Relaxed structures from a DFT study of these cases:
- H2 adsorbed on hydroxylated monoclinic ZrO2(-111), with 4.5 bridging OH per nm², carrying the product of O-H* + Ru(EtCp)(dmpd) → O-Ru(EtCp)* + Hdmpd
- the reaction Ru(EtCp)* + H2 → RuH* + EtCpH on hydroxylated monoclinic ZrO2(-111), with 4.5 bridging OH per nm², carrying the product of O-H* + Ru(EtCp)(dmpd) → O-Ru(EtCp)* + Hdmpd
- the reaction Ru(EtCp)* + H2 → RuH(EtCp)* + H* (with that H on an atom that held the fragment) on hydroxylated monoclinic ZrO2(-111), with 4.5 bridging OH per nm², carrying the product of O-H* + Ru(EtCp)(dmpd) → O-Ru(EtCp)* + Hdmpd

They can include metastable forms and reference structures, such as a clean host or a free molecule. Learned potentials proposed many of the starting structures, and made any amorphous part.

A slab (C7H20O78RuZr36), relaxed in r2SCAN+rVV10 with the first 45 atoms held:
142
Lattice="11.9703 0 0 -4.9808 11.1149 0 0 0 30" pbc="T T F"
H 0.136 2.003 6.001
H 6.455 5.707 6.001
H 0.808 9.414 6
H 7.439 2.711 6.131
H 1.79 6.416 6.131
H -3.862 10.115 6.135
O -0.314 2.757 6.399
O 6.005 6.461 6.4
O 0.357 10.167 6.4
O 7.946 3.331 6.665
O 2.297 7.037 6.664
O -3.355 10.739 6.665
O 10.665 0.424 7.316
O 5.014 4.129 7.315
O -0.636 7.834 7.316
O 4.149 0.677 7.63
O 8.146 0.699 7.563
Zr 9.684 2.355 7.648
O -1.501 4.382 7.631
O 2.496 4.404 7.561
Zr 4.033 6.059 7.648
O -3.155 8.109 7.562
O 4.819 8.087 7.63
Zr -1.617 9.764 7.648
Zr 3.741 2.632 8.046
Zr -1.91 6.337 8.046
Zr 4.411 10.042 8.046
Zr 6.226 0.108 8.101
Zr 0.575 3.813 8.1
Zr 6.894 7.518 8.101
O 1.751 2.014 8.175
O 8.07 5.719 8.178
O 2.42 9.424 8.178
Zr 0.501 0.4 8.405
Zr 6.821 4.106 8.405
Zr 1.17 7.811 8.405
O 5.89 2.14 8.743
O 0.24 5.845 8.743
O 6.559 9.55 8.743
O -0.659 2.231 9.026
O 5.661 5.936 9.027
O 0.01 9.641 9.027
O 8.57 3.07 9.241
O 2.919 6.775 9.241
O -2.731 10.48 9.241
O 3.796 3.015 9.987
O -1.854 6.722 9.993
O 4.469 10.424 9.987
O 6.685 0.194 10.313
O 1.033 3.901 10.319
O 7.36 7.604 10.322
O 0.242 0.317 10.545
O 6.564 4.023 10.546
O 0.911 7.725 10.546
Zr 5.56 2.03 10.841
Zr 6.238 9.437 10.844
Zr -0.094 5.74 10.851
O 4.245 0.467 11.01
O -1.406 4.165 11.013
O 4.916 7.874 11.004
Zr -0.282 2.34 11.171
Zr 6.04 6.049 11.167
Zr 0.387 9.749 11.165
Zr 8.62 3.554 11.26
Zr 2.97 7.26 11.259
Zr -2.685 10.97 11.263
O 9.742 1.722 11.422
O 4.093 5.431 11.422
O -1.554 9.14 11.429
Zr 8.424 0.156 11.58
Zr 2.77 3.865 11.583
Zr -2.864 7.573 11.608
O 1.772 1.88 11.894
O 8.1 5.581 11.891
O 2.448 9.282 11.882
O 7.296 1.991 12.106
O 1.653 5.701 12.113
O -3.993 9.407 12.105
O 4.543 2.887 12.439
O 5.205 10.283 12.44
O -1.11 6.571 12.456
O -0.227 2.839 13.202
O 6.095 6.553 13.189
O 0.457 10.258 13.183
O 8.979 3.636 13.39
O 3.353 7.369 13.394
O -2.302 11.086 13.396
O 8.094 0.051 13.687
O 2.453 3.766 13.688
O -3.184 7.471 13.721
Zr 1.521 1.788 14.048
Zr 7.846 5.491 14.014
Zr 2.186 9.19 14.017
O 0.265 0.182 14.243
Zr 7.768 2.086 14.315
O 6.59 3.9 14.28
Zr 2.13 5.793 14.33
O 0.956 7.572 14.266
Zr 4.598 3.287 14.372
Zr -1.023 6.888 14.429
Zr -3.544 9.531 14.353
Zr 5.263 10.666 14.375
O -1.336 8.905 14.744
O 5.83 1.514 14.849
O 9.834 1.507 14.796
Zr -1.356 3.505 14.791
O 4.199 5.238 14.809
Zr 4.969 7.257 14.783
Zr -0.662 11.04 14.75
O 0.214 5.181 14.893
O 6.499 8.917 14.875
O 3.32 1.798 15.115
O -2.325 5.394 15.099
O 3.981 9.177 15.12
O 0.369 2.553 15.765
O 6.744 6.327 15.759
O 1.062 10.01 15.759
O 8.624 3.099 16.045
O 3.001 6.849 16.044
O -2.526 10.453 15.981
H 7.251 7.083 16.087
H 1.581 10.634 16.277
H 0.889 3.093 16.368
H 8.154 3.852 16.421
H 2.544 7.614 16.412
Ru -1.757 8.761 16.708
H -0.496 6.127 17.323
H 8.787 6.322 17.294
C -1.085 6.938 17.73
C -2.51 7.046 17.73
H 7.036 8.432 17.853
C -0.588 8.105 18.373
C -2.901 8.249 18.433
H 0.454 8.373 18.468
C 7.673 8.701 18.702
C -1.7 8.891 18.841
H -4.313 9.792 18.759
H -1.634 9.841 19.349
H 7.102 6.999 19.926
C 7.109 8.089 19.985
H 6.086 8.425 20.158
H 7.712 8.374 20.849

A slab (C7H22O78RuZr36), relaxed in r2SCAN+rVV10 with the first 45 atoms held:
144
Lattice="11.9703 0 0 -4.9808 11.1149 0 0 0 30" pbc="T T F"
H 0.136 2.003 6.001
H 6.455 5.707 6.001
H 0.808 9.414 6
H 7.439 2.711 6.131
H 1.79 6.416 6.131
H -3.862 10.115 6.135
O -0.314 2.757 6.399
O 6.005 6.461 6.4
O 0.357 10.167 6.4
O 7.946 3.331 6.665
O 2.297 7.037 6.664
O -3.355 10.739 6.665
O 10.665 0.424 7.316
O 5.014 4.129 7.315
O -0.636 7.834 7.316
O 4.149 0.677 7.63
O 8.146 0.699 7.563
Zr 9.684 2.355 7.648
O -1.501 4.382 7.631
O 2.496 4.404 7.561
Zr 4.033 6.059 7.648
O -3.155 8.109 7.562
O 4.819 8.087 7.63
Zr -1.617 9.764 7.648
Zr 3.741 2.632 8.046
Zr -1.91 6.337 8.046
Zr 4.411 10.042 8.046
Zr 6.226 0.108 8.101
Zr 0.575 3.813 8.1
Zr 6.894 7.518 8.101
O 1.751 2.014 8.175
O 8.07 5.719 8.178
O 2.42 9.424 8.178
Zr 0.501 0.4 8.405
Zr 6.821 4.106 8.405
Zr 1.17 7.811 8.405
O 5.89 2.14 8.743
O 0.24 5.845 8.743
O 6.559 9.55 8.743
O -0.659 2.231 9.026
O 5.661 5.936 9.027
O 0.01 9.641 9.027
O 8.57 3.07 9.241
O 2.919 6.775 9.241
O -2.731 10.48 9.241
O 3.795 2.996 9.988
O -1.847 6.721 9.984
O 4.472 10.428 9.986
O 6.677 0.202 10.326
O 1.032 3.89 10.319
O 7.36 7.611 10.316
O 0.251 0.313 10.548
O 6.559 4.018 10.542
O 0.906 7.727 10.548
Zr 5.563 2.037 10.848
Zr 6.219 9.441 10.834
Zr -0.093 5.74 10.861
O -1.404 4.166 11.011
O 4.92 7.875 11.002
O 4.245 0.465 11.057
Zr -0.281 2.337 11.171
Zr 6.037 6.046 11.164
Zr 2.966 7.26 11.247
Zr 0.396 9.747 11.206
Zr 8.621 3.556 11.257
Zr -2.668 10.973 11.273
O 9.742 1.727 11.413
O 4.095 5.428 11.408
O -1.57 9.145 11.452
Zr 8.423 0.164 11.584
Zr 2.773 3.866 11.577
Zr -2.855 7.545 11.57
O 2.483 9.283 11.843
O 1.779 1.863 11.905
O 8.091 5.577 11.875
O 7.303 2 12.114
O 1.655 5.701 12.085
O -4.006 9.404 12.12
O 4.545 2.899 12.44
O 5.225 10.308 12.441
O -1.124 6.577 12.453
O -0.238 2.819 13.201
O 6.087 6.539 13.19
O 0.481 10.176 13.211
O 8.99 3.665 13.391
O 3.348 7.359 13.375
O -2.353 11.07 13.515
O 8.09 0.043 13.683
O 2.433 3.786 13.661
O -3.205 7.45 13.667
Zr 7.837 5.483 14.016
Zr 2.208 9.157 13.982
Zr 1.505 1.796 14.051
O 0.901 7.568 14.133
Zr -3.603 9.454 14.212
O 0.265 0.158 14.348
Zr 7.775 2.094 14.321
O 6.587 3.903 14.259
Zr 2.07 5.795 14.304
Zr 4.584 3.313 14.376
Zr -1.076 6.983 14.448
Zr 5.249 10.676 14.383
O 9.823 1.519 14.785
Zr -1.36 3.553 14.788
O 0.162 5.192 14.836
O 4.167 5.248 14.826
Zr 4.95 7.242 14.775
O 6.493 8.877 14.828
Zr 4.374 0.006 14.878
O 5.858 1.543 14.868
O -1.636 8.953 14.963
O 3.285 1.868 15.104
O -2.346 5.467 15.12
O 4.001 9.167 15.11
O 0.355 2.582 15.764
O 6.71 6.288 15.761
O 1.101 9.765 15.756
O 8.659 3.147 16.027
O 2.888 6.878 15.995
H 7.212 6.966 16.225
H 2.389 7.628 16.34
H 0.877 3.075 16.404
H 8.206 3.897 16.43
H -3.906 10.119 16.536
H 1.501 10.225 16.5
H -3.155 10.244 16.595
O -1.125 10.765 16.689
Ru -0.733 8.773 16.91
H -0.308 5.815 17.077
C -0.541 6.716 17.623
H -2.778 6.835 17.553
C -1.843 7.257 17.897
H 1.474 7.449 18.242
C 0.401 7.573 18.269
H 2.794 0.017 18.729
H -3.712 9.089 18.706
C -1.712 8.405 18.751
C -0.302 8.595 18.982
C -2.84 9.17 19.362
H 0.148 9.376 19.576
C -2.524 10.636 19.64
H 1.577 0.035 20.03
H -3.12 8.665 20.295
H -1.733 10.728 20.387

A slab (C7H22O78RuZr36), relaxed in r2SCAN+rVV10 with the first 45 atoms held:
144
Lattice="11.9703 0 0 -4.9808 11.1149 0 0 0 30" pbc="T T F"
H 0.136 2.003 6.001
H 6.455 5.707 6.001
H 0.808 9.414 6
H 7.439 2.711 6.131
H 1.79 6.416 6.131
H -3.862 10.115 6.135
O -0.314 2.757 6.399
O 6.005 6.461 6.4
O 0.357 10.167 6.4
O 7.946 3.331 6.665
O 2.297 7.037 6.664
O -3.355 10.739 6.665
O 10.665 0.424 7.316
O 5.014 4.129 7.315
O -0.636 7.834 7.316
O 4.149 0.677 7.63
O 8.146 0.699 7.563
Zr 9.684 2.355 7.648
O -1.501 4.382 7.631
O 2.496 4.404 7.561
Zr 4.033 6.059 7.648
O -3.155 8.109 7.562
O 4.819 8.087 7.63
Zr -1.617 9.764 7.648
Zr 3.741 2.632 8.046
Zr -1.91 6.337 8.046
Zr 4.411 10.042 8.046
Zr 6.226 0.108 8.101
Zr 0.575 3.813 8.1
Zr 6.894 7.518 8.101
O 1.751 2.014 8.175
O 8.07 5.719 8.178
O 2.42 9.424 8.178
Zr 0.501 0.4 8.405
Zr 6.821 4.106 8.405
Zr 1.17 7.811 8.405
O 5.89 2.14 8.743
O 0.24 5.845 8.743
O 6.559 9.55 8.743
O -0.659 2.231 9.026
O 5.661 5.936 9.027
O 0.01 9.641 9.027
O 8.57 3.07 9.241
O 2.919 6.775 9.241
O -2.731 10.48 9.241
O 3.785 2.986 10.001
O -1.844 6.717 9.989
O 4.457 10.425 9.977
O 6.673 0.203 10.311
O 1.042 3.884 10.335
O 7.344 7.586 10.301
O 0.249 0.327 10.539
O 6.561 4.018 10.543
O 0.914 7.718 10.544
Zr 5.552 2.03 10.847
Zr 6.23 9.439 10.838
Zr -0.086 5.733 10.855
O -1.396 4.174 11.029
O 4.245 0.46 11.071
O 4.918 7.876 11.051
Zr 0.398 9.741 11.146
Zr -0.278 2.332 11.178
Zr 6.04 6.035 11.165
Zr 8.62 3.57 11.256
Zr 2.972 7.246 11.256
Zr -2.692 10.942 11.294
O 9.732 1.753 11.399
O 4.075 5.415 11.393
O -1.544 9.136 11.438
Zr 8.427 0.179 11.568
Zr 2.772 3.848 11.613
Zr -2.877 7.577 11.57
O 1.778 1.834 11.946
O 8.106 5.589 11.883
O 2.462 9.282 11.861
O -4.008 9.397 12.045
O 7.299 2.009 12.114
O 1.651 5.689 12.13
O 5.235 10.407 12.394
O 4.556 2.9 12.463
O -1.081 6.607 12.452
O -0.231 2.788 13.212
O 6.061 6.415 13.184
O 0.459 10.208 13.177
O 8.981 3.673 13.401
O 3.325 7.351 13.397
O -2.381 11.006 13.534
O 8.092 0.045 13.666
O 2.427 3.728 13.72
O -3.143 7.471 13.657
Zr 7.816 5.504 14.032
Zr 2.218 9.169 14.003
Zr 1.504 1.746 14.092
Zr 7.8 2.103 14.318
Zr 2.099 5.775 14.343
O 0.923 7.595 14.306
Zr 5.224 10.653 14.349
Zr 4.592 3.264 14.405
O 6.6 3.885 14.367
Zr -1.063 6.976 14.395
O 6.311 8.821 14.418
Zr -3.666 9.395 14.449
O 0.258 0.141 14.599
Zr -0.562 11.01 14.729
O 5.862 1.486 14.837
O 9.818 1.524 14.787
Zr -1.354 3.564 14.787
O 0.148 5.209 14.812
O 4.168 5.202 14.81
Zr 4.956 7.242 14.772
O -1.418 9.02 15.022
O 3.337 1.726 15.127
O -2.335 5.491 15.124
O 3.958 9.195 15.157
O 6.751 6.427 15.729
O 1.191 10.02 15.713
O 0.342 2.619 15.797
O 2.989 6.844 16.034
O 8.7 3.149 16.056
H 7.304 7.161 16.093
H 1.723 10.67 16.182
H 0.092 1.85 16.322
O -3.694 8.662 16.257
H 8.241 3.91 16.43
H 2.55 7.622 16.397
H -1.158 10.754 16.856
Ru -1.969 9.377 17.031
H -2.868 10.677 17.102
H 8.856 6.045 17.333
H -0.357 6.712 17.469
C -0.836 7.535 17.989
H 0.756 9.102 18.008
C -0.247 8.804 18.265
C 8.841 6.409 18.363
C -2.158 7.531 18.482
H 7.833 6.78 18.556
C -1.208 9.587 18.998
H -1.797 4.852 19.09
C -2.407 8.809 19.09
H 8.459 4.453 19.211
C 9.186 5.26 19.315
H -1.044 10.56 19.433
H -3.322 9.095 19.585
H 9.186 5.589 20.355

A slab (C7H20O78RuZr36), relaxed in r2SCAN+rVV10 with the first 45 atoms held:
142
Lattice="11.9703 0 0 -4.9808 11.1149 0 0 0 30" pbc="T T F"
H 0.136 2.003 6.001
H 6.455 5.707 6.001
H 0.808 9.414 6
H 7.439 2.71 6.131
H 1.79 6.416 6.131
H -3.862 10.115 6.135
O -0.314 2.757 6.399
O 6.005 6.461 6.4
O 0.357 10.167 6.4
O 7.946 3.331 6.665
O 2.297 7.037 6.664
O -3.355 10.739 6.665
O 10.665 0.424 7.316
O 5.014 4.129 7.315
O -0.636 7.834 7.316
O 4.15 0.677 7.63
O 8.146 0.699 7.563
Zr 9.684 2.355 7.648
O -1.501 4.382 7.631
O 2.496 4.404 7.561
Zr 4.033 6.059 7.648
O -3.154 8.109 7.562
O 4.819 8.087 7.63
Zr -1.617 9.764 7.648
Zr 3.741 2.632 8.046
Zr -1.91 6.337 8.046
Zr 4.411 10.042 8.046
Zr 6.226 0.108 8.101
Zr 0.575 3.813 8.1
Zr 6.894 7.518 8.101
O 1.75 2.014 8.175
O 8.07 5.719 8.178
O 2.42 9.424 8.178
Zr 0.501 0.4 8.405
Zr 6.821 4.106 8.405
Zr 1.17 7.811 8.405
O 5.89 2.14 8.743
O 0.24 5.845 8.743
O 6.559 9.55 8.743
O -0.659 2.231 9.026
O 5.661 5.936 9.027
O 0.01 9.641 9.027
O 8.57 3.07 9.241
O 2.919 6.775 9.241
O -2.731 10.48 9.24
O 3.796 3.013 9.988
O -1.855 6.722 9.992
O 4.468 10.423 9.987
O 6.685 0.193 10.314
O 1.033 3.9 10.318
O 7.359 7.603 10.322
O 0.242 0.317 10.545
O 6.564 4.022 10.546
O 0.911 7.725 10.546
Zr 5.56 2.03 10.842
Zr 6.238 9.436 10.843
Zr -0.095 5.739 10.851
O 4.244 0.467 11.014
O -1.406 4.166 11.014
O 4.916 7.874 11.009
Zr -0.281 2.34 11.168
Zr 6.039 6.048 11.167
Zr 0.387 9.749 11.165
Zr 8.619 3.553 11.261
Zr 2.969 7.258 11.261
Zr -2.686 10.97 11.263
O 9.743 1.722 11.421
O 4.093 5.431 11.418
O -1.557 9.141 11.428
Zr 8.423 0.156 11.58
Zr 2.771 3.866 11.582
Zr -2.866 7.574 11.607
O 1.772 1.879 11.893
O 8.101 5.579 11.893
O 2.447 9.281 11.885
O 7.297 1.99 12.107
O 1.653 5.7 12.111
O -3.997 9.409 12.108
O 4.547 2.89 12.44
O 5.212 10.29 12.437
O -1.111 6.581 12.451
O -0.22 2.841 13.197
O 6.092 6.547 13.19
O 0.453 10.251 13.184
O 8.984 3.629 13.393
O 3.343 7.361 13.397
O -2.315 11.084 13.398
O 8.096 0.048 13.687
O 2.455 3.761 13.685
O -3.185 7.471 13.718
Zr 1.527 1.798 14.047
Zr 7.842 5.49 14.016
Zr 2.181 9.184 14.02
O 0.268 0.184 14.302
Zr 7.772 2.081 14.324
O 6.594 3.896 14.285
Zr 2.122 5.782 14.341
O 0.953 7.567 14.288
Zr 4.601 3.283 14.374
Zr -1.032 6.887 14.425
Zr -3.543 9.529 14.357
Zr 5.259 10.656 14.373
O 9.837 1.494 14.822
Zr -1.352 3.512 14.782
O 0.191 5.164 14.831
O 4.199 5.233 14.805
Zr 4.962 7.249 14.784
O -1.343 8.908 14.751
Zr -0.662 11.036 14.752
O 5.839 1.509 14.854
O 6.494 8.911 14.872
O 3.332 1.785 15.1
O -2.335 5.401 15.102
O 3.976 9.173 15.12
O 0.375 2.581 15.768
O 6.738 6.323 15.76
O 1.061 10.01 15.761
O 3.005 6.842 16.045
O -2.531 10.457 15.993
O 8.631 3.099 16.051
H 7.242 7.079 16.091
H 1.579 10.641 16.272
H 0.226 1.849 16.376
H 8.161 3.854 16.422
H 2.547 7.605 16.416
Ru -1.771 8.759 16.716
H -0.497 6.124 17.338
H 8.788 6.302 17.252
C -1.1 6.93 17.733
C -2.525 7.028 17.707
H 7.057 8.578 17.717
C -0.625 8.095 18.396
C -2.939 8.22 18.415
H 0.414 8.369 18.515
C 7.622 8.653 18.653
C -1.75 8.867 18.853
H -4.352 9.713 18.922
H -1.701 9.811 19.375
H 6.912 6.766 19.456
C 6.936 7.821 19.737
H 5.907 8.151 19.887
H 7.465 7.904 20.688

A slab (C7H22O78RuZr36), relaxed in r2SCAN+rVV10 with the first 45 atoms held:
144
Lattice="11.9703 0 0 -4.9808 11.1149 0 0 0 30" pbc="T T F"
H 0.136 2.003 6.001
H 6.455 5.707 6.001
H 0.808 9.414 6
H 7.439 2.711 6.131
H 1.79 6.416 6.131
H -3.862 10.115 6.135
O -0.314 2.757 6.399
O 6.005 6.461 6.4
O 0.357 10.167 6.4
O 7.946 3.331 6.665
O 2.297 7.037 6.664
O -3.355 10.739 6.665
O 10.665 0.424 7.316
O 5.014 4.129 7.315
O -0.636 7.834 7.316
O 4.149 0.677 7.63
O 8.146 0.699 7.563
Zr 9.684 2.355 7.648
O -1.501 4.382 7.631
O 2.496 4.404 7.561
Zr 4.033 6.059 7.648
O -3.155 8.109 7.562
O 4.819 8.087 7.63
Zr -1.617 9.764 7.648
Zr 3.741 2.632 8.046
Zr -1.91 6.337 8.046
Zr 4.411 10.042 8.046
Zr 6.226 0.108 8.101
Zr 0.575 3.813 8.1
Zr 6.894 7.518 8.101
O 1.751 2.014 8.175
O 8.07 5.719 8.178
O 2.42 9.424 8.178
Zr 0.501 0.4 8.405
Zr 6.821 4.106 8.405
Zr 1.17 7.811 8.405
O 5.89 2.14 8.743
O 0.24 5.845 8.743
O 6.559 9.55 8.743
O -0.659 2.231 9.026
O 5.661 5.936 9.027
O 0.01 9.641 9.027
O 8.57 3.07 9.241
O 2.919 6.775 9.241
O -2.731 10.48 9.241
O 3.791 3.002 9.994
O -1.85 6.731 9.995
O 4.463 10.429 9.977
O 6.678 0.198 10.304
O 1.037 3.894 10.332
O 7.352 7.584 10.307
O 0.246 0.325 10.541
O 6.566 4.025 10.547
O 0.912 7.721 10.542
Zr 5.554 2.029 10.843
Zr 6.239 9.432 10.835
Zr -0.102 5.746 10.869
O 4.243 0.461 11.041
O -1.404 4.175 11.014
O 4.918 7.872 11.028
Zr 0.397 9.742 11.133
Zr -0.277 2.338 11.169
Zr 6.044 6.044 11.169
Zr 8.62 3.565 11.256
Zr 2.974 7.249 11.254
Zr -2.691 10.946 11.287
O 9.741 1.74 11.413
O 4.085 5.421 11.407
O -1.537 9.142 11.449
Zr 8.428 0.169 11.563
Zr 2.772 3.857 11.597
Zr -2.866 7.579 11.607
O 1.782 1.848 11.921
O 8.113 5.593 11.897
O 2.455 9.281 11.861
O -4.001 9.394 12.04
O 7.299 1.998 12.1
O 1.654 5.698 12.125
O 5.213 10.335 12.407
O 4.548 2.886 12.453
O -1.098 6.608 12.477
O -0.215 2.843 13.192
O 6.085 6.482 13.192
O 0.482 10.273 13.16
O 8.985 3.653 13.389
O 3.343 7.361 13.393
O -2.354 11.025 13.505
O 8.1 0.049 13.668
O 2.442 3.74 13.705
O -3.154 7.496 13.73
Zr 7.837 5.494 14.025
Zr 2.226 9.173 14.001
Zr 1.519 1.772 14.06
Zr 7.799 2.096 14.309
O 6.595 3.889 14.303
Zr 2.107 5.78 14.335
O 0.937 7.601 14.284
O 0.243 0.183 14.39
Zr 4.595 3.272 14.39
Zr 5.231 10.659 14.35
Zr -1.045 6.978 14.465
Zr -3.629 9.471 14.453
O 6.362 8.849 14.633
Zr -0.533 11.016 14.699
O 5.865 1.503 14.844
O 9.832 1.522 14.789
Zr -1.343 3.55 14.767
O 0.177 5.204 14.828
O 4.181 5.209 14.799
Zr 4.958 7.252 14.779
O -1.394 9.051 14.978
O 3.34 1.724 15.115
O -2.326 5.442 15.092
O 3.949 9.19 15.147
O 1.161 10.019 15.717
O 0.36 2.6 15.774
O 6.734 6.339 15.756
O 8.645 3.116 16.043
O 3.006 6.841 16.029
H 1.697 10.639 16.222
H 0.138 1.85 16.338
H 7.259 6.984 16.251
H 8.15 3.847 16.43
H 2.569 7.615 16.399
O -3.408 9.602 16.389
Ru -1.838 8.586 16.968
H 4.291 0.74 17.154
H -0.311 6.049 17.162
H 4.209 0.003 17.298
H 8.833 5.501 17.266
C -0.716 6.886 17.718
H 0.959 8.369 17.721
C -0.026 8.08 18.049
C 8.923 5.853 18.294
C -2.032 6.944 18.322
H 7.95 6.253 18.593
C -0.909 8.883 18.844
H -1.695 4.261 18.887
C -2.128 8.167 19.051
H 8.573 3.895 19.164
C 9.321 4.688 19.203
H -0.681 9.867 19.228
H -2.986 8.5 19.616
H 9.426 5.015 20.239

A slab (C7H22O78RuZr36), relaxed in r2SCAN+rVV10 with the first 45 atoms held:
144
Lattice="11.9703 0 0 -4.9808 11.1149 0 0 0 30" pbc="T T F"
H 0.136 2.003 6.001
H 6.455 5.707 6.001
H 0.808 9.414 6
H 7.439 2.711 6.131
H 1.79 6.416 6.131
H -3.862 10.115 6.135
O -0.314 2.757 6.399
O 6.005 6.461 6.4
O 0.357 10.167 6.4
O 7.946 3.331 6.665
O 2.297 7.037 6.664
O -3.355 10.739 6.665
O 10.665 0.424 7.316
O 5.014 4.129 7.315
O -0.636 7.834 7.316
O 4.149 0.677 7.63
O 8.146 0.699 7.563
Zr 9.684 2.355 7.648
O -1.501 4.382 7.631
O 2.496 4.404 7.561
Zr 4.033 6.059 7.648
O -3.155 8.109 7.562
O 4.819 8.087 7.63
Zr -1.617 9.764 7.648
Zr 3.741 2.632 8.046
Zr -1.91 6.337 8.046
Zr 4.411 10.042 8.046
Zr 6.226 0.108 8.101
Zr 0.575 3.813 8.1
Zr 6.894 7.518 8.101
O 1.751 2.014 8.175
O 8.07 5.719 8.178
O 2.42 9.424 8.178
Zr 0.501 0.4 8.405
Zr 6.821 4.106 8.405
Zr 1.17 7.811 8.405
O 5.89 2.14 8.743
O 0.24 5.845 8.743
O 6.559 9.55 8.743
O -0.659 2.231 9.026
O 5.661 5.936 9.027
O 0.01 9.641 9.027
O 8.57 3.07 9.241
O 2.919 6.775 9.241
O -2.731 10.48 9.241
O 3.785 2.986 10.001
O -1.845 6.717 9.989
O 4.457 10.425 9.977
O 6.673 0.203 10.311
O 1.042 3.884 10.335
O 7.344 7.586 10.301
O 0.249 0.327 10.539
O 6.561 4.018 10.543
O 0.914 7.718 10.544
Zr 5.552 2.03 10.847
Zr 6.23 9.439 10.839
Zr -0.086 5.733 10.855
O -1.396 4.174 11.029
O 4.245 0.459 11.071
O 4.918 7.875 11.051
Zr 0.398 9.741 11.146
Zr -0.278 2.332 11.178
Zr 6.04 6.035 11.165
Zr 8.62 3.57 11.256
Zr 2.972 7.246 11.256
Zr -2.692 10.942 11.295
O 9.732 1.753 11.399
O 4.075 5.415 11.393
O -1.544 9.136 11.438
Zr 8.427 0.179 11.568
Zr 2.772 3.847 11.614
Zr -2.877 7.577 11.571
O 1.778 1.834 11.946
O 8.106 5.589 11.883
O 2.462 9.282 11.861
O -4.008 9.397 12.044
O 7.299 2.009 12.114
O 1.651 5.689 12.13
O 5.235 10.407 12.393
O 4.556 2.9 12.463
O -1.081 6.607 12.452
O -0.231 2.787 13.212
O 6.061 6.414 13.184
O 0.459 10.208 13.177
O 8.981 3.673 13.401
O 3.325 7.35 13.397
O -2.381 11.006 13.534
O 8.092 0.044 13.666
O 2.427 3.728 13.72
O -3.143 7.47 13.657
Zr 7.815 5.504 14.032
Zr 2.218 9.169 14.003
Zr 1.504 1.746 14.092
Zr 7.801 2.102 14.318
Zr 2.1 5.775 14.343
O 0.923 7.594 14.308
Zr 5.225 10.652 14.349
Zr 4.592 3.263 14.405
O 6.6 3.885 14.368
Zr -1.063 6.974 14.395
O 6.311 8.82 14.417
Zr -3.665 9.395 14.45
O 0.258 0.14 14.599
Zr -0.562 11.01 14.729
O 5.862 1.485 14.837
O 9.818 1.524 14.785
Zr -1.354 3.563 14.787
O 0.149 5.208 14.812
O 4.168 5.202 14.809
Zr 4.956 7.242 14.772
O -1.419 9.019 15.019
O 3.337 1.725 15.128
O -2.335 5.49 15.124
O 3.959 9.194 15.157
O 6.751 6.427 15.729
O 1.192 10.021 15.712
O 0.342 2.619 15.797
O 2.99 6.843 16.034
O 8.701 3.148 16.056
H 7.304 7.162 16.093
H 1.724 10.673 16.18
H 0.092 1.85 16.322
O -3.696 8.667 16.259
H 8.242 3.908 16.431
H 2.552 7.621 16.397
H -1.154 10.745 16.858
Ru -1.961 9.365 17.032
H -2.856 10.665 17.134
H 8.845 6.031 17.326
H -0.367 6.681 17.431
C -0.833 7.505 17.961
H 0.772 9.06 17.973
C -0.231 8.767 18.241
C 8.84 6.394 18.356
C -2.149 7.507 18.471
H 7.836 6.773 18.557
C -1.177 9.551 18.991
H -1.806 4.826 19.075
C -2.38 8.782 19.091
H 8.447 4.44 19.206
C 9.181 5.241 19.305
H -0.998 10.519 19.433
H -3.286 9.071 19.601
H 9.189 5.57 20.346
